YInSSe [R3m, no. 160] by PET-OMat-S (machine-learned potential) -> volume 28.0 Å³ per atom
TiAgCuSn [F-43m, no. 216], using the TiRhCuSn cell parameters by DFT-LDA (remark: doubtful) -> density of states within about 0.2 eV of the Fermi level 0.919 states/eV per atom, mean Fermi velocity 2.441 10⁵ m/s, largest spin moment on one atom 0.000 μB
CaBiSe$_3$ [C2/m, no. 12] by HSE06 hybrid DFT -> computed smallest direct gap 1.794 eV
Pb$_3$CdS$_2$Se$_2$ [R3m, no. 160] by DFT-LDA (remark: doubtful: it includes the strain energy of another functional's geometry) -> energy of formation -0.53 eV per atom
Co$_2$AlSi$_2$ [P-3m1, no. 164], (0001) plane strained biaxially by +3% by PET-OMat-S (machine-learned potential) -> lowest optical phonon at the zone centre (negative if imaginary) 174.1 cm⁻¹
SrAg$_2$GaSi [I4mm, no. 107] by SevenNet-0 (machine-learned potential) -> shear modulus (Hill average) 18.84 GPa, Young's modulus (Hill average) 50.90 GPa, elastic constant C11 79.26 GPa, elastic constant C12 33.64 GPa, elastic constant C13 52.62 GPa, elastic constant C33 84.74 GPa
Ca$_3$NSb [P6$_3$/mmc, no. 194] by DFT (PBEsol) -> mean electron mass 0.43 electron masses
Sc$_2$AlHg [Fm-3m, no. 225] by WC -> density of states within about 0.2 eV of the Fermi level 0.872 states/eV per atom, mean Fermi velocity 2.693 10⁵ m/s